Simulation summary

high cristobalite (silica), +2% biaxial strain in the (110) plane / DFT-PBE / crystallographic density Dx: 1.877 g/cm3 / mean nearest-neighbour distance: 1.626 angstrom / shortest Si nearest-neighbour distance: 1.622 angstrom / longest Si bond length in the first coordination shell: 1.636 angstrom / strain perpendicular to the (110) plane: -1.618 % [experiment: unstrained SiO2 (β-cristobalite, Fd-3m): density 2.2 g/cm³ (high-temperature form)]
Sc3C2F in P-3m1 / DFT-r2SCAN / crystallographic density Dx: 3.722 g/cm3 / mean nearest-neighbour distance: 2.281 angstrom / unit-cell edge length a: 3.337 angstrom / lattice constant c: 8.231 angstrom / average nearest-neighbor distance at the 6-coordinate F site: 2.518 angstrom
ordered Cd0.5Zn0.5Se in R3m / DFT-PBEsol / crystallographic density Dx: 5.542 g/cm3 / mean nearest-neighbour distance: 2.489 angstrom / unit-cell edge length a: 4.130 angstrom / lattice constant c: 20.43 angstrom / shortest Cd nearest-neighbor distance: 2.595 angstrom
SrPbTiSnO6 in P42/mmc / DFT-PBE / crystallographic density Dx: 7.026 g/cm3 / mean nearest-neighbour distance: 2.160 angstrom / unit-cell edge length a: 5.701 angstrom / lattice constant c: 8.108 angstrom
TlGaSeTe in P4mm / DFT-r2SCAN / crystallographic density Dx: 7.196 g/cm3 / mean nearest-neighbour distance: 3.069 angstrom / unit-cell edge length a: 3.493 angstrom / lattice constant c: 9.092 angstrom / average nearest-neighbor distance at the 13-coordinate Tl site: 3.565 angstrom
SiP2O7 (silicon pyrophosphate) in P6_3/m, started as P63 / DFT-PBEsol / crystallographic density Dx: 2.862 g/cm3 / mean nearest-neighbour distance: 1.550 angstrom / unit-cell edge length a: 4.739 angstrom / lattice constant c: 12.05 angstrom / shortest Si nearest-neighbor distance: 1.769 angstrom [experiment: SiP2O7 (AIII, monoclinic, P21/c): density 3.046 g/cm³ (single crystal, X-ray density, X-ray diffraction)]
Zr2SnO3 in P-6m2 / DFT-PBEsol / crystallographic density Dx: 6.929 g/cm3 / mean nearest-neighbour distance: 2.312 angstrom / unit-cell edge length a: 3.114 angstrom / lattice constant c: 9.962 angstrom / average nearest-neighbor distance at the 14-coordinate Sn site: 3.084 angstrom
CuInO2 (copper indium oxide) in R3m / DFT-PBEsol / crystallographic density Dx: 6.491 g/cm3 / mean nearest-neighbour distance: 2.049 angstrom / unit-cell edge length a: 3.426 angstrom / lattice constant c: 15.88 angstrom / average nearest-neighbor distance at the 4-coordinate In site: 2.111 angstrom
IrNi3GeSi3 in Pm / DFT-PBE / crystallographic density Dx: 8.233 g/cm3 / mean nearest-neighbour distance: 2.338 angstrom / unit-cell edge length a: 5.336 angstrom / unit cell dimension b: 3.377 angstrom / lattice constant c: 5.879 angstrom / ∠(a, c) of the conventional cell: 90.34 degrees
SbTaAs2Cl2 in P3m1 / PBE+D3(BJ) / crystallographic density Dx: 6.418 g/cm3 / mean nearest-neighbour distance: 2.684 angstrom / unit-cell edge length a: 3.479 angstrom / lattice constant c: 12.92 angstrom / average nearest-neighbor distance at the 6-coordinate Ta site: 2.592 angstrom
CoCuSnBi in P3m1 / DFT-PBE / crystallographic density Dx: 9.672 g/cm3 / mean nearest-neighbour distance: 2.591 angstrom / unit-cell edge length a: 4.132 angstrom / lattice constant c: 5.227 angstrom / average nearest-neighbor distance at the 8-coordinate Co site: 2.650 angstrom
Mg6PdSb in Amm2 / DFT-r2SCAN / crystallographic density Dx: 3.688 g/cm3 / mean nearest-neighbour distance: 2.858 angstrom / unit-cell edge length a: 4.870 angstrom / unit cell dimension b: 6.170 angstrom / lattice constant c: 11.21 angstrom / average nearest-neighbor distance at the 8-coordinate Pd site: 2.879 angstrom